Simulation summary

[r2SCAN on HSE06 geometries] argutite (GeO2), Cu at the Ge position (Cu_Ge), charge +1, spin 2, about C2v symmetry, nucleus: O with 1 Cu at 1.98 Å and 2 Ge at 1.98 to 2.04 Å, 1.98 Å from the atom with the most spin, mean of 2 alike (remark: not a gapped ground state in this method; in a test radical the isotropic part was over 25% off the all-electron value): ¹⁷O isotropic hyperfine coupling constant = -30.8 MHz, electron–nuclear dipolar coupling constant T for ¹⁷O (A∥ = A_iso + 2T) = -19.8 MHz
[DD-PBE0 on HSE06 geometries] monoclinic ZrO2, Ga–C complex (Ga_Zr–C_O), charge 0, spin 1/2, on the O site with 3 Zr at a mean 2.09 Å, about C1 symmetry, nucleus: O with 3 Zr at 2.03 to 2.18 Å, 2.98 Å from the atom with the most spin (remark: this charge is never the stable one): ¹⁷O isotropic hyperfine coupling constant = -6.68 MHz, electron–nuclear dipolar coupling constant T for ¹⁷O (A∥ = A_iso + 2T) = -2.46 MHz, oxygen-17 quadrupole coupling constant (QCC) = 0.68 MHz, ∫(ρ↑ − ρ↓) dV over the atom's Voronoi cell = 0.019 electrons
[r2SCAN on HSE06 geometries] monoclinic HfO2, Mg–F complex (Mg_Hf–F_O), charge 0, spin 1/2, on the O site with 3 Hf at a mean 2.08 Å, about C1 symmetry, nucleus: O with 2 Hf at 2.00 to 2.01 Å and 1 Mg at 2.13 Å, 2.72 Å from the atom with the most spin (remark: this charge is never the stable one; in a test radical the isotropic part was over 25% off the all-electron value): ¹⁷O isotropic hyperfine coupling constant = -10.3 MHz, electron–nuclear dipolar coupling constant T for ¹⁷O (A∥ = A_iso + 2T) = -10.3 MHz
[DD-PBE0 on HSE06 geometries] monoclinic Ga2O3, Fe–Al complex (Fe_Ga–Al_Ga), charge +1, spin 2, on the Ga site with 6 O at a mean 2.00 Å and the Ga site with 6 O at a mean 2.00 Å, about C1 symmetry, nucleus: O with 1 Fe at 1.89 Å and 3 Ga at 1.91 to 2.18 Å, 1.89 Å from the atom with the most spin (remark: the ground state is unsure): ¹⁷O isotropic hyperfine coupling constant = -3.84 MHz, electron–nuclear dipolar coupling constant T for ¹⁷O (A∥ = A_iso + 2T) = 3.75 MHz, oxygen-17 quadrupole coupling constant (QCC) = -4.47 MHz, ∫(ρ↑ − ρ↓) dV over the atom's Voronoi cell = -0.053 electrons